| Formula | Space group | Theory | Remark | Volume [Å³/atom] |
|---|---|---|---|---|
| cubic intermetallic Ta4Co3Ru5Al4 | P-43m, No. 215 | GGA-PBEsol | - | 13.8 |
| ErCuAl | P-62m | SevenNet-0 (machine-learned potential) | - | 18.6 |
| tetragonal Cs2CuAuCl2Br4 | I4/mmm, No. 139 | r²SCAN | - | 31.6 |
| orthorhombic Ag2SiS3 | Cmc2_1, No. 36 | r²SCAN | - | 21.3 |
| TiFeCoIn | F-43m | r²SCAN | - | 13.6 |
| monoclinic Ge2ZrF8 | C2/m, No. 12 | vdW-DF2 | doubtful: it relaxed to a cell whose proportions differ from the given one's by over 8% | 16.3 |
| cubic gold bismuth arsenide AuBiAs | P2_13, No. 198 | r²SCAN+rVV10 | - | 23.7 |
| orthorhombic intermetallic LaScHfPt2 | F222, No. 22 | MS-B86bl | - | 22.7 |
| monoclinic hafnium vanadium manganese silicide HfVMnSi2 | C2/m, No. 12 | GGA-PBEsol | - | 14.1 |
| rhombohedral intermetallic Sc4RhInGa2 | R-3m, No. 166 | MACE-MPA-0 (machine-learned potential) | - | 19.5 |
| monoclinic ordered Zn0.2Cd0.2Hg0.6S0.4Te0.6 | Pm, No. 6 | r²SCAN | - | 30.0 |
| tetragonal palladium nickel silicide PdNi2Si2 | P4/mbm, No. 127 | mBEEF | - | 11.7 |